optB88-vdW//rev-vdW-DF2 run on reaction Ru(Me-amd)2(CO)2* → Ru(Me-amd)2(CO)* + CO* on Al-terminated RuAl(100) precovered with 2.5 CH3 per nm², 1.61 nm² cell, Me-amd: N,N'-dimethylacetamidinate (remark: the same calculation in rev-vdW-DF2 missed its lab check on clean surfaces' barriers; the barrier may be far too high, as the path may not begin at the reactant's lowest pose; the saddle has no imaginary mode on a rigid slab; any barrier to entering the layer is left out; DFT didn't follow the whole path) finished: transition-state energy relative to the gas-phase reactant = -1.84 eV
RPBE run on Ni replacing Si at the (112)[1-10] STGB in C11b WSi₂, 1 solute atom per 0.82 nm² (remark: not checked against measurements; the solute relaxes over 1 Å off that site) finished: min E_seg vs. substitutional solute in bulk WSi₂ (E_seg < 0: segregation favored) = -0.81 eV
r²SCAN run on interstitial H near the Al₂O₃/In-terminated InP(001) interface, 0.3 Å into the InP from interface 2, the lower cation-terminated (001) face of InP against Al2O3, bonded to 1 O at charge +1, bonded to 1 O at charge -1, Fermi level at the VBM of InP, against H2 molecules (remark: one site in one model; includes a wider rearrangement of the stack; the H stays a proton, with its electrons on the stack's own atoms; not checked against measurements) finished: formation energy for a defect charge of 0 = 0.08 eV
rev-vdW-DF2 run on unmodified platinum (111), ordered monolayer of the thiol C7H8S (R-SH → RS* + ½ H2, R = benzyl), surface density 3.75 molecules per nm², 1 in each cell (remark: not checked against measurements) finished: average reaction energy per adsorbate (uncoated surface and gas as reference, negative = favourable) = -1.96 eV, ΔE_rxn per unit area (vs uncoated surface + gas, negative if exothermic) = -7.4 eV/nm², work function of the surface without the monolayer = 5.98 eV
LAK with a full core hole on r2SCAN geometries run on non-crystalline Ga-Zn oxide of metal composition Ga:Zn = 1:1, O atom (neighbours Ga at 1.84 Å (which has 4 O), Ga at 1.92 Å (5 O), Zn at 1.97 Å (4 O)), quenched sample no. 6, free of defects, convolved with a 1 eV broadening function, energies calibrated on the observed peak of ZnO (remark: such values missed their lab check; a learned potential made the glass) finished: O K-edge absorption onset at a cross section of 0.25 Mb = 532.40 eV, center of gravity of the O K-edge absorption from 528 to 548 eV = 538.74 eV, O K-edge XAS peak position (1st of 3 peaks) = 534.7 eV, energy position of oxygen K-edge XANES peak 2 of 3 = 537.7 eV, E_peak (O K-edge absorption, peak 3 of 3) = 543.9 eV
HSE06 run on interstitial H near the interface of Al2O3 on 4H-SiC(0001), 0.4 Å into the amorphous Al2O3 from interface 2, the C face, (000-1), of 4H-SiC against Al2O3, bonded to 1 C at charge +1, bonded to 1 C at charge -1 (remark: one site in one model; a metastable level; the H stays a proton, with its electrons on the stack's own atoms; this method missed its lab check) finished: E(+1/0) − E_V in terms of the 4H-SiC valence band edge = 2.43 eV, thermodynamic charge-transition level ε(+1/0) below the conduction-band minimum of 4H-SiC = 0.71 eV, ε(+1/0) − E_VBM, a-Al₂O₃ = 4.83 eV, thermodynamic transition level (+1/0), energy below the conduction band minimum of amorphous Al₂O₃ = 0.60 eV
PBEsol ΔSCF on r2SCAN geometries run on hexagonal La2O3 (space group P-3m1), Cr on La's site, charge +3, atom: O with 1 Cr at 1.65 Å and 3 La at 2.76 to 3.23 Å, 1.6 Å from the defect (remark: such values missed their lab check; less sure, as charge may have moved towards the hole) finished: O 1s core-level shift relative to the same site in the perfect crystal = 2.30 eV, O 1s core-level binding energy shift relative to the average over O sites in the perfect crystal = 2.43 eV
LAK ΔSCF on r2SCAN geometries run on non-crystalline In-Zn oxide of metal composition In:Zn = 1:1, metal with a share of the trapped electrons at interstitial H (charge -1; with two electrons trapped on metals) (remark: not checked against measurements; a learned potential made the glass; without the cell's charged background, about 0.2 eV higher per unit of positive charge; most sites may ionize in a larger cell; some sites aren't minima in HSE06; most sites include a lasting rearrangement of the glass; most sites are probably less stable than at charge +1) finished: average In 3d chemical shift at 38 indium sites from the mean indium binding energy in the defect-free film = -0.41 eV, lower end of the range of In 3d binding-energy shifts ΔE_b at 38 In sites (zero at the In mean of the film without defects) = -1.06 eV, highest In 3d core-level shift among 38 In sites, relative to the mean In 3d binding energy of the defect-free film = 0.04 eV, mean shift in In 3d core-electron binding energy (ΔCEBE) across the 12 sites whose first coordination shell is 3 O, measured from the In average in the defect-free film = -0.45 eV, mean shift in In 3d core-electron binding energy (ΔCEBE) across the 19 sites whose first coordination shell is 4 O, measured from the In average in the defect-free film = -0.39 eV, mean shift in In 3d core-electron binding energy (ΔCEBE) across the 7 sites whose first coordination shell is 5 O, measured from the In average in the defect-free film = -0.38 eV